Simulation summary

- electron-induced loss of a singly charged fluorine cation from gas-phase SiF₂Cl leaving neutral SiFCl and 2 free electrons: CCSD(T)//ωB97X-D3(BJ) (remark: not checked against measurements) thermodynamic energy threshold E_thr at 0 K 21.91 eV